Computed values

1. molybdenum mononitride (space group Pnma), hydrogen trapped by the molybdenum vacancy, H adjacent to 1 N, relative to the defect-free crystal and gas-phase H2, pure Mo as reservoir for the removed Mo: r2SCAN+rVV10 on rescaled r2SCAN geometries (remark: not checked against measurements; the defect's cell may have distorted, which slightly raises its energy) E_sol (no ZPE) 1.46 eV, energy of solution corrected for zero-point vibrations using r2SCAN frequencies 1.63 eV